With r2SCAN molecular dynamics, we obtain for the indium recoil atom in GaInAs₂ (CuAu-ordered zinc blende structure, bonded to 4 As, 144-atom cell at 0 K, kicked along [0.59 -0.24 1], 47° from pointing at a bonded neighbour, on a line that passes 1.1 Å from the As atom 4.7 Å ahead) (remark: not checked against measurements; from the kinematics of one head-on collision with a free atom) a kinematic threshold energy Eth of incident Xe ions for any lasting lattice damage of 12.6 eV and a knock-on threshold Eth (incident electron energy, any stable defect) of 453 keV.